Calculated properties

1. MgBe₂Zn₃Te₆ (P3m1, trigonal): HSE06 theoretical band gap 2.6 eV
2. nickel tantalate (Cmmm, orthorhombic): PBE0 (remark: not the ground state) theoretical band gap 3.7 eV
3. TiFe₂Ge (Fm-3m, cubic), lattice parameters set to HfFe₂Ge values: r2SCAN+SOC (remark: doubtful: the run may have ended in a false, metastable or unconverged electronic or spin state) theoretical band gap 0.0 eV
4. cubic double perovskite strontium aluminum niobate: LAK theoretical band gap 3.7 eV
5. RaAgSF (P4/nmm, tetragonal): SCAN0 theoretical band gap 3.3 eV
6. cadmium niobate (C2/m, monoclinic): HSE06 theoretical band gap 4.9 eV
7. Sr₆ZnIn (Cmmm, orthorhombic): LDA theoretical band gap 0.0 eV
8. Co₅Al₄Sn (P4/mmm, tetragonal): r2SCAN theoretical band gap 0.0 eV
9. TlNiInF₆ (P312, trigonal), lattice parameters set to TlNiGaF₆ values: DD-RSH-CAM theoretical band gap 6.6 eV
10. dibismuth triselenide (R-3m, rhombohedral), pressurized to 2 GPa: HSE06 theoretical band gap 0.0 eV [lab value: Bi2Se3 (tetradymite, R-3m) at ambient pressure: band gap 0.27 eV (298 K)]
11. CaSnC₂O₆ (R-3, rhombohedral), -1.5% equibiaxial strain in (0001): MGGAC theoretical band gap 3.8 eV
12. IrSn₂ (Fm-3m, cubic), +1.5% (110) biaxial strain, out-of-plane dimension fixed: HSE12s theoretical band gap 0.0 eV [lab value: unstrained IrSn2 (Fm-3m): band gap 0 eV (a metal, no gap)]
13. tetragonal perovskite potassium metaniobate, -1% equibiaxial strain in (110): DD-RSH-CAM theoretical band gap 3.8 eV
14. BaCa3Sn2Sb4 (C2), at 4 GPa: PBEsol theoretical band gap 0.0 eV
15. indium sesquitelluride (Cmc2₁, orthorhombic), -0.5% equibiaxial strain in (001): PBEsol+D3 theoretical band gap 0.2 eV [lab value: unstrained In2Te3 (F-43m): band gap 1.2 eV]
16. SnHg₃Se₄ (I-42m, tetragonal): WC (remark: doubtful: the gap is so narrow that the bands may be crossed or inverted) theoretical band gap 0.1 eV
17. YRu3AlSn (P-6m2): vdW-DF-C09 theoretical band gap 0.0 eV
18. MoPdNi₂Ge₂ (P4mm, tetragonal), sheared by +5.4% between the [110] and [001] axes: HSE06 theoretical band gap 0.0 eV
19. germanium disulphide (Pa-3, cubic): r2SCAN-L theoretical band gap 0.0 eV [lab value: GeS2 (amorphous): optical gap 3.15 eV]
20. BaMgAg₂Al (I-4m2, tetragonal), +1% [110] uniaxial strain: HSE12 theoretical band gap 0.0 eV
21. Sc₂NbVO₈ (I-4m2, tetragonal): AK13 theoretical band gap 3.5 eV
22. ScAlTe₃ (Cmc2₁, orthorhombic): GW (G₀W₀@HSE06) theoretical band gap 1.9 eV
23. BaSr₂MgSb₂O (I4mm, tetragonal): SCAN theoretical band gap 1.2 eV
24. WMo3S4Se2Te2 (P3m1), P3m1 order with 8% unlike pairs: LDA theoretical band gap 0.0 eV